DFT results

With r2SCAN meta-GGA, we obtain for Fr2AgCl6 in Fm-3m (at 1.5 GPa) a calculated band gap of 0.00 eV.

With B1WC, we obtain for Cd5HgS3TeSe2 in Cm, monoclinic a calculated band gap of 1.01 eV.